| crystal | symmetry | system | method | result |
|---|---|---|---|---|
| rhombohedral OsMo₄Ta₃Hf₄ | No. 160 | wavelength: 633, thickness: 10 | r²SCAN | smallest principal value of ħω_p 3.33 eV; intermediate-to-maximum principal plasma frequency ratio 1; reflectance at 633 nm 63 %; plasmonic quality factor −ε_1/ε_2 at 633 nm 0.00; L* 84; redness (a*) -1 |
| orthorhombic Ga₂Bi₇O₁₁ | No. 39 | wavelength: 555, thickness: 200 | r²SCAN | smallest principal value of ħω_p 0.03 eV; intermediate-to-maximum principal plasma frequency ratio 1; width of the transparency window above the lowest plasmon 0.13 eV; reflectance at 555 nm 23 %; plasmonic quality factor −ε_1/ε_2 at 555 nm 0.00; L* 55 |
| trigonal W₁₂Nb₂Ti₂La₈O₅₁ | No. 147 | wavelength: 633, thickness: 10 | r²SCAN | smallest principal value of ħω_p 0.05 eV; intermediate-to-maximum principal plasma frequency ratio 1; width of the transparency window above the lowest plasmon 1.77 eV; reflectance at 633 nm 22 %; plasmonic quality factor −ε_1/ε_2 at 633 nm 0.16; L* 27 |
| tetragonal BiY₂O₂ | No. 139 | - | r²SCAN | smallest principal value of ħω_p 0.28 eV; intermediate-to-maximum principal plasma frequency ratio 1; solar-weighted absorptance of a planar surface 45 %; luminous transmittance in daylight (10 nm film) 95 %; plasmonic quality factor −ε_1/ε_2 at 633 nm 0.00; reflectance at 633 nm 65 % |
| cubic AlNiSi | No. 216 | - | r²SCAN | smallest principal value of ħω_p 7.36 eV; intermediate-to-maximum principal plasma frequency ratio 1; solar-weighted absorptance of a planar surface 34 %; luminous transmittance in daylight (10 nm film) 68 %; plasmonic quality factor −ε_1/ε_2 at 633 nm 0.68; reflectance at 633 nm 39 % |
| cubic ThK₆B₄₈ | No. 221 | - | r²SCAN | smallest principal value of ħω_p 3.82 eV; intermediate-to-maximum principal plasma frequency ratio 1; solar-weighted absorptance of a planar surface 55 %; luminous transmittance in daylight (200 nm film) 28 %; plasmonic quality factor −ε_1/ε_2 at 555 nm 0.00; reflectance at 555 nm 13 % |
| monoclinic YSr₃O₄ | No. 13 | - | r2SCAN+rVV10 | smallest principal value of ħω_p 3.60 eV; intermediate-to-maximum principal plasma frequency ratio 0.92; solar-weighted absorptance of a planar surface 41 %; luminous transmittance in daylight (10 nm film) 97 %; plasmonic quality factor −ε_1/ε_2 at 633 nm 2.34; reflectance at 633 nm 67 % |
| monoclinic Sc₁₇CO₆N₁₀ | No. 12 | wavelength: 555, thickness: 200 | GGA-PBEsol | smallest principal value of ħω_p 3.10 eV; intermediate-to-maximum principal plasma frequency ratio 0.72; reflectance at 555 nm 12 %; plasmonic quality factor −ε_1/ε_2 at 555 nm 0.00; L* 42; redness (a*) 3 |
| orthorhombic C₁₀H₂F₃ | No. 38 | - | r²SCAN | smallest principal value of ħω_p 0.55 eV; intermediate-to-maximum principal plasma frequency ratio 0.96; solar-weighted absorptance of a planar surface 67 %; luminous transmittance in daylight (10 nm film) 91 %; plasmonic quality factor −ε_1/ε_2 at 633 nm 0.13; reflectance at 633 nm 27 % |
| Na6CaLaTe2 | P4/nmm | - | r²SCAN | smallest principal value of ħω_p 1.10 eV; intermediate-to-maximum principal plasma frequency ratio 1; solar-weighted absorptance of a planar surface 28 %; luminous transmittance in daylight (10 nm film) 83 %; plasmonic quality factor −ε_1/ε_2 at 800 nm 3.59; reflectance at 800 nm 85 % |
| hexagonal BaC₆F | No. 194 | - | r²SCAN | smallest principal value of ħω_p 1.64 eV; intermediate-to-maximum principal plasma frequency ratio 1; solar-weighted absorptance of a planar surface 45 %; luminous transmittance in daylight (10 nm film) 89 %; plasmonic quality factor −ε_1/ε_2 at 633 nm 1.26; reflectance at 633 nm 53 % |
| trigonal Ga₆ON₅ | No. 156 | - | r²SCAN | smallest principal value of ħω_p 1.03 eV; intermediate-to-maximum principal plasma frequency ratio 1; solar-weighted absorptance of a planar surface 80 %; luminous transmittance in daylight (200 nm film) 6 %; plasmonic quality factor −ε_1/ε_2 at 555 nm 0.00; reflectance at 555 nm 14 % |
| hexagonal HfK₂Te₂Cl | No. 194 | - | r2SCAN+rVV10 | smallest principal value of ħω_p 0.08 eV; intermediate-to-maximum principal plasma frequency ratio 1; solar-weighted absorptance of a planar surface 73 %; luminous transmittance in daylight (200 nm film) 7 %; plasmonic quality factor −ε_1/ε_2 at 555 nm 0.00; reflectance at 555 nm 20 % |
| tetragonal TcMoFeBa₃O₉ | No. 99 | wavelength: 555, thickness: 200 | r²SCAN | smallest principal value of ħω_p 0.27 eV; intermediate-to-maximum principal plasma frequency ratio 1; width of the transparency window above the lowest plasmon 0.41 eV; reflectance at 555 nm 28 %; plasmonic quality factor −ε_1/ε_2 at 555 nm 0.00; L* 57 |
| orthorhombic Re₄W₃Al₄NaO₂₇ | No. 26 | wavelength: 633, thickness: 10 | r²SCAN | smallest principal value of ħω_p 0.00 eV; intermediate-to-maximum principal plasma frequency ratio 0.98; width of the transparency window above the lowest plasmon 1.41 eV; reflectance at 633 nm 7 %; plasmonic quality factor −ε_1/ε_2 at 633 nm 0.00; L* 28 |
| Ti5Ge2N8 | R-3m | - | r²SCAN | smallest principal value of ħω_p 0.20 eV; intermediate-to-maximum principal plasma frequency ratio 1; solar-weighted absorptance of a planar surface 44 %; luminous transmittance in daylight (10 nm film) 79 %; plasmonic quality factor −ε_1/ε_2 at 800 nm 4.25; reflectance at 800 nm 85 % |
| tetragonal Cu₃CsSeS₂ | No. 131 | - | r²SCAN | smallest principal value of ħω_p 2.57 eV; intermediate-to-maximum principal plasma frequency ratio 0.91; solar-weighted absorptance of a planar surface 61 %; luminous transmittance in daylight (200 nm film) 15 %; plasmonic quality factor −ε_1/ε_2 at 555 nm 0.00; reflectance at 555 nm 6 % |
| CaLaO2 | R-3m | - | r²SCAN | smallest principal value of ħω_p 2.37 eV; intermediate-to-maximum principal plasma frequency ratio 1; solar-weighted absorptance of a planar surface 51 %; luminous transmittance in daylight (10 nm film) 76 %; plasmonic quality factor −ε_1/ε_2 at 633 nm 0.41; reflectance at 633 nm 56 % |
| tetragonal MgLiKSbP | No. 129 | - | r²SCAN | smallest principal value of ħω_p 0.12 eV; intermediate-to-maximum principal plasma frequency ratio 1; solar-weighted absorptance of a planar surface 46 %; plasmonic quality factor −ε_1/ε_2 at 1064 nm 3.18; reflectance at 1064 nm 67 %; ΔR between polarizations at 1064 nm 71 points |
| Tb2PBr2 | P-3m1 | - | r²SCAN | smallest principal value of ħω_p 0.39 eV; intermediate-to-maximum principal plasma frequency ratio 1; solar-weighted absorptance of a planar surface 61 %; luminous transmittance in daylight (200 nm film) 42 %; plasmonic quality factor −ε_1/ε_2 at 555 nm 0.00; reflectance at 555 nm 16 % |
| monoclinic Li₂Na₄GeSbS₂ | No. 6 | - | r²SCAN | smallest principal value of ħω_p 1.16 eV; intermediate-to-maximum principal plasma frequency ratio 0.91; solar-weighted absorptance of a planar surface 79 %; luminous transmittance in daylight (10 nm film) 76 %; plasmonic quality factor −ε_1/ε_2 at 633 nm 0.00; reflectance at 633 nm 18 % |
| trigonal Sc₂SCl₂ | No. 164 | - | r2SCAN+rVV10 | smallest principal value of ħω_p 0.35 eV; intermediate-to-maximum principal plasma frequency ratio 1; solar-weighted absorptance of a planar surface 44 %; luminous transmittance in daylight (10 nm film) 48 %; plasmonic quality factor −ε_1/ε_2 at 633 nm 0.00; reflectance at 633 nm 49 % |
| cubic NdSr₃Ge₄O₁₂ | No. 229 | - | r2SCAN+rVV10 | smallest principal value of ħω_p 3.44 eV; intermediate-to-maximum principal plasma frequency ratio 1; solar-weighted absorptance of a planar surface 59 %; luminous transmittance in daylight (10 nm film) 98 %; plasmonic quality factor −ε_1/ε_2 at 633 nm 0.00; reflectance at 633 nm 0.00 % |
| cubic Sc₄CO₃ | No. 221 | - | r²SCAN | smallest principal value of ħω_p 5.03 eV; intermediate-to-maximum principal plasma frequency ratio 1; solar-weighted absorptance of a planar surface 42 %; luminous transmittance in daylight (10 nm film) 76 %; plasmonic quality factor −ε_1/ε_2 at 633 nm 1.40; reflectance at 633 nm 61 % |
| trigonal Zr₂CaN₃ | No. 164 | - | r²SCAN | smallest principal value of ħω_p 2.78 eV; intermediate-to-maximum principal plasma frequency ratio 1; solar-weighted absorptance of a planar surface 54 %; luminous transmittance in daylight (10 nm film) 84 %; plasmonic quality factor −ε_1/ε_2 at 633 nm 0.00; reflectance at 633 nm 18 % |
| tetragonal KTe₂ | No. 139 | - | r²SCAN | smallest principal value of ħω_p 0.45 eV; intermediate-to-maximum principal plasma frequency ratio 1; solar-weighted absorptance of a planar surface 32 %; luminous transmittance in daylight (10 nm film) 79 %; plasmonic quality factor −ε_1/ε_2 at 633 nm 11.55; reflectance at 633 nm 68 % |
| MgAlTi6N8 | Fm-3m | - | r²SCAN | smallest principal value of ħω_p 5.69 eV; intermediate-to-maximum principal plasma frequency ratio 1; solar-weighted absorptance of a planar surface 40 %; luminous transmittance in daylight (10 nm film) 76 %; plasmonic quality factor −ε_1/ε_2 at 633 nm 1.04; reflectance at 633 nm 52 % |
| Ca2Y6SbSe7 | Fm-3m | wavelength: 555, thickness: 200 | GGA-PBEsol | smallest principal value of ħω_p 3.39 eV; intermediate-to-maximum principal plasma frequency ratio 1; reflectance at 555 nm 17 %; plasmonic quality factor −ε_1/ε_2 at 555 nm 0.00; L* 48; redness (a*) -1 |
| tetragonal ZrY₄N₅ | No. 87 | - | r2SCAN+rVV10 | smallest principal value of ħω_p 3.96 eV; intermediate-to-maximum principal plasma frequency ratio 0.93; solar-weighted absorptance of a planar surface 57 %; luminous transmittance in daylight (10 nm film) 88 %; plasmonic quality factor −ε_1/ε_2 at 1064 nm 3.86; reflectance at 1064 nm 85 % |
| orthorhombic BiNd₂Te₄ | No. 74 | - | r2SCAN+rVV10 | smallest principal value of ħω_p 3.59 eV; intermediate-to-maximum principal plasma frequency ratio 1; solar-weighted absorptance of a planar surface 53 %; luminous transmittance in daylight (10 nm film) 46 %; plasmonic quality factor −ε_1/ε_2 at 633 nm 0.00; reflectance at 633 nm 32 % |
| tetragonal Zr₃Mg₂N₅ | No. 139 | - | r2SCAN+rVV10 | smallest principal value of ħω_p 3.06 eV; intermediate-to-maximum principal plasma frequency ratio 1; solar-weighted absorptance of a planar surface 57 %; luminous transmittance in daylight (10 nm film) 88 %; plasmonic quality factor −ε_1/ε_2 at 1064 nm 5.07; reflectance at 1064 nm 69 % |
| rhombohedral Mo₇WK₇O₂₄ | No. 160 | - | r²SCAN | smallest principal value of ħω_p 4.81 eV; intermediate-to-maximum principal plasma frequency ratio 1; solar-weighted absorptance of a planar surface 40 %; luminous transmittance in daylight (10 nm film) 96 %; plasmonic quality factor −ε_1/ε_2 at 633 nm 2.14; reflectance at 633 nm 64 % |